DFT results

1. Fm-3m Cu(100) on Fd-3m Gd2Ti2O7(100): r2SCAN+rVV10 with HSE06 band edges (remark: this method failed a lab check: a barrier's change between two metals on one substrate; 4f levels left out) electron injection barrier 1.37 eV, hole injection barrier 3.12 eV
2. PtSn(10-11) (P63/mmc)/CsH(100) (Fm-3m) interface: r2SCAN+rVV10 with HSE06 band edges (remark: this method failed a lab check: a barrier's change between two metals on one substrate) electron injection barrier 0.724 eV, hole injection barrier 2.50 eV
3. TiN on In2AsP(001): r2SCAN with HSE06 band edges (remark: this method failed a lab check: a barrier's change between two contacts on one III–V crystal; this method failed a lab check: a barrier's change between two nitrides or other such compounds on Si or Ge) electron injection barrier -0.0900 eV, hole injection barrier 0.841 eV
4. ZrN contact to Ge(100): r2SCAN with HSE06 band edges (remark: this method failed a lab check: a barrier's change between two nitrides or other such compounds on Si or Ge) electron injection barrier 0.698 eV, hole injection barrier -0.0449 eV
5. Y5Si3(0001) (P63/mcm)/AlPO4(0001) (P3121) interface: r2SCAN+rVV10 with HSE06 band edges (remark: this method failed a lab check: a barrier's change between two metals on one substrate) electron injection barrier 1.76 eV, hole injection barrier 6.08 eV
6. Tb(0001) (P63/mmc)/GaN(0001)A (P63mc) interface: r2SCAN+rVV10 with HSE06 band edges (remark: this method failed a lab check: a barrier's change between two metals on one substrate; 4f levels left out) electron injection barrier 1.26 eV, hole injection barrier 1.94 eV
7. ZrC(100) (Fm-3m)/AgLaOS(001) (P4/nmm) interface: r2SCAN+rVV10 with HSE06 band edges (remark: this method failed a lab check: a barrier's change between two metals on one substrate) electron injection barrier 1.33 eV, hole injection barrier 1.06 eV
8. Pt(110) (Fm-3m)/Ca3SiO(100) (Pnma) interface: r2SCAN+rVV10 with HSE06 band edges (remark: this method failed a lab check: a barrier's change between two metals on one substrate) electron injection barrier 0.540 eV, hole injection barrier 0.0137 eV
9. Nb(100) (Im-3m)/InGaN2(010) (Pmc21) [wurtzite (10-10)] interface: r2SCAN+rVV10 with HSE06 band edges (remark: this method failed a lab check: a barrier's change between two metals on one substrate) electron injection barrier -0.438 eV, hole injection barrier 2.03 eV
10. PtSn2(110) (Fm-3m)/LaScO3(001) (Pnma) interface, lattice match 2: r2SCAN+rVV10 with HSE06 band edges (remark: this method failed a lab check: a barrier's change between two metals on one substrate) electron injection barrier 2.34 eV, hole injection barrier 3.50 eV
11. Ba2Nb5O9(001) (P4/mmm)/SnSe(010) (Cmcm) interface: r2SCAN+rVV10 with HSE06 band edges (remark: this method failed a lab check: a barrier's change between two metals on one substrate) electron injection barrier -0.319 eV, hole injection barrier 0.809 eV
12. Cu(111)/Ta2O5(111): r2SCAN+rVV10 with HSE06 band edges electron injection barrier 0.973 eV